Simulation summary

Calculations on the N(i) (q = 0) defect in Ba2Rh5Ge4 (Fmmm, no. 69) (33-atom cell, μ_i = μ_i(pure element)) with HSE06 (remark: doubtful: it includes the strain energy of another functional's geometry) yield a defect formation energy of 0.53 eV.

With r²SCAN, we obtain for the V(Ti) (q = 0) defect in Ti2C (dititanium carbide) (Fd-3m, no. 227) (24-atom host supercell, Ti-rich regime) a defect formation energy of 4.99 eV.

Calculations on the Zn(Bi) (q = 0) defect in CuZnBi (F-43m, no. 216) (24-atom cell, μ_i = μ_i(pure element)) with PBEsol yield a defect formation energy of 0.18 eV.

Calculations on the V(Cu) (q = 0) defect (site 4 of 4) in MgY3Cu8 (Cm, no. 8) (36-atom cell, μ_i = μ_i(pure element)) with PBEsol yield a defect formation energy of 1.31 eV.

Calculations on the V(Au) (q = 0) defect in CaAuBi (Cmc21, no. 36) (24-atom cell, μ_i = μ_i(pure element)) with SG4 (remark: doubtful: it includes the strain energy of another functional's geometry) yield a defect formation energy of 0.51 eV.

Calculations on the Zn(i) (q = 0) defect in CdZn3S3Te (R3m, no. 160) (32-atom cell, μ_i = μ_i(pure element)) with PBEsol yield a defect formation energy of 1.76 eV.

Calculations on the In(Bi) (q = 0) defect in In5Bi (R32, no. 155) (24-atom host supercell, In-rich regime) with PBEsol (remark: doubtful) yield a defect formation energy of 0.16 eV.

With MACE-MPA-0 (machine-learned potential), we obtain for a neutral O vacancy in antiperovskite Rb3AuO (Pm-3m) (40-atom cell, from the pure elements) a defect formation energy of 2.67 eV.